Computed values

HCHO* dissociating to HCO* + H* on Ru(0001) at 3.1 Me-amd/nm², 1.59 nm² cell, Me-amd: N,N'-dimethylacetamidinate
functional: harmonic transition-state theory on optB88-vdW//rev-vdW-DF2
remark: the same calculation in rev-vdW-DF2 missed its lab check on clean surfaces' barriers; any barrier to entering the layer is left out
log10 of the reaction probability per collision from the gas (300 °C, if the layer doesn't block it): 0.0

the reaction HCOOH* → COOH* + H* on Mo(110) precovered with 3.6 PF3 per nm², 1.12 nm² cell
functional: harmonic transition-state theory on rev-vdW-DF2
remark: this method missed its lab check on clean surfaces' barriers; any barrier to entering the layer is left out
log10 of the reaction probability per collision from the gas (300 °C, if the layer doesn't block it): 0.0

the reaction Si2H6* → 2 SiH3* on Ni/Si-terminated NiSi(010) (axes b < a < c)
functional: harmonic transition-state theory on rev-vdW-DF2
remark: this method missed its lab check on barriers
log10 of the reaction probability per collision from the gas (300 °C): 0.0

splitting of adsorbed Ir(acac)(CO)$_{2}$ into Ir(CH$_{3}$C(O)CC(CH$_{3}$)O)(CO)$_{2}$* and H* on Ir(211) with a preadsorbed CO density of 7.7 per nm², 1.82 nm² cell, acac: acetylacetonate
functional: harmonic transition-state theory on RPBE//rev-vdW-DF2
remark: the barrier may be far too high, as the path may not begin at the reactant's lowest pose; may be too fast, as any rise to the separated fragments isn't counted
log10 of the reaction probability per collision from the gas (300 °C, if the layer doesn't block it): -28.5

reaction Ru(chd)(CO)3* → Ru(CO)3* + chd* on Al-terminated RuAl(100) precovered with 1.9 CH3CH(CH2)CH3 per nm², 1.61 nm² cell, chd: 1,3-cyclohexadiene
functional: harmonic transition-state theory on r2SCAN+rVV10//rev-vdW-DF2
remark: the same calculation in rev-vdW-DF2 missed its lab check on clean surfaces' barriers; a lower path may have been missed; any barrier to entering the layer is left out; DFT didn't follow the whole path; may be too fast, as any rise to the separated fragments isn't counted
log10 of the reaction probability per collision from the gas (300 °C, if the layer doesn't block it): -0.4

the reaction Rh(C2H4)2(Cp)* → Rh(cyclo[CCHCHCHCH])(C2H4)2* + H* on Rh(211) precovered with 7.9 O per nm², 1.78 nm² cell
functional: harmonic transition-state theory on r2SCAN+rVV10//rev-vdW-DF2
remark: the same calculation in rev-vdW-DF2 missed its lab check on clean surfaces' barriers; the barrier may be too high, as the path starts above the reactants' lowest state; the slab's lower magnetic state isn't used; may be too fast, as any rise to the separated fragments isn't counted
log10 of the reaction probability per collision from the gas (300 °C, if the layer doesn't block it): -0.5

surface step Co(CO)$_{3}$(NO)(ads) → Co(CO)$_{2}$(NO)(ads) + CO(ads) on Co/Si-terminated CoSi(100) with a preadsorbed H coverage of 12.8 nm⁻², surface cell area 1.17 nm²
functional: harmonic transition-state theory on r2SCAN+rVV10//rev-vdW-DF2
remark: the same calculation in rev-vdW-DF2 missed its lab check on clean surfaces' barriers; the layer rearranges into a higher form than its reference, and a lower one may exist; the barrier may be far too high, as the top wasn't joined to the reactant; no saddle, as the path falls straight to the products; the slab's lower magnetic state isn't used; may be too fast, as any rise to the separated fragments isn't counted
log10 of the reaction probability per collision from the gas (300 °C, if the layer doesn't block it): -0.2

reaction RuCl2(CO)3* → RuCl2(CO)2* + CO* on Ru/Si-terminated CsCl-type RuSi(110) precovered with 5.1 Cl per nm², surface cell area 0.97 nm²
functional: harmonic transition-state theory on r2SCAN+rVV10//rev-vdW-DF2
remark: the same calculation in rev-vdW-DF2 missed its lab check on clean surfaces' barriers; the saddle has no imaginary mode on a rigid slab; the layer rearranges into a higher form than its reference, and a lower one may exist; may be too fast, as any rise to the separated fragments isn't counted
log10 of the reaction probability per collision from the gas (300 °C, if the layer doesn't block it): 0.0